[hybrid DFT (HSE06)] Al₂SSe₂ (Imm2, #44): volume = 24.5 Å^3/atom
[DFT (r2SCAN)] Sr2Pt2GaGe (P4mm) (remark: without LO-TO splitting): highest Γ-point phonon frequency = 174 cm^-1
[hybrid DFT (HSE06)] CsRb3S2 (P-4m2): volume = 40.9 Å^3/atom
[HISS] RbCO₃ (R3̄c, #167) (remark: doubtful: the average over energy may be far from the value at the Fermi level itself, and can even change the other way): near-Fermi-level density of states (DOS, window half-width ≈ 0.2 eV) = 1.098 states/eV per atom
[rMS-RPBEl] MgTa2Sn (P4/mmm), on the lattice of MgZr2Sn: near-Fermi-level density of states (DOS, window half-width ≈ 0.2 eV) = 0.530 states/eV per atom, average electron speed at the Fermi level = 4.211 10⁵ m/s
[MACE-MPA-0 (machine-learned potential)] ZrWTa₂C₄ (Cmmm, #65): bulk elastic modulus = 369 GPa
[PET-OMat-S (machine-learned potential)] SnPd₂Ca (P4/mmm, #123) (remark: without LO-TO splitting): highest Γ-point phonon frequency = 212 cm^-1
[r2SCAN+SOC] InZn₃ (I4/mmm, #139), at the lattice parameters of Pd₃In: calculated band gap Eg = 0.00 eV
[PET-OMat-S (machine-learned potential)] MgCaRb₂As₂ (P4̄m2, #115) (remark: without LO-TO splitting): highest Γ-point phonon frequency = 235 cm^-1
[hybrid DFT (HSE06)] AuZn2Ga (P4/mmm): lowest zone-center optical phonon frequency (negative if imaginary) = 68.07 cm^-1
[SevenNet-l3i5+D3(BJ) (machine-learned potential)] CaAs₂S₄ (R3̄m, #166) (remark: without LO-TO splitting): highest Γ-point phonon frequency = 336 cm^-1
[MACE-MPA-0 (machine-learned potential)] pyrite-type silicon(IV) oxide: lowest zone-center optical phonon frequency (negative if imaginary) = 316.8 cm^-1